DFT results

Task: estimate the r2SCAN+rVV10 result for CsAg2Sb [R-3m].
Answer: density of states at the Fermi energy including spin-orbit interaction 0.14 per eV per atom

Q: What does r2SCAN+rVV10 give for C6H24Br2N4O2 [P21/c]?
A: The theoretical minimum vertical gap between the valence and conduction bands is 5.25 eV.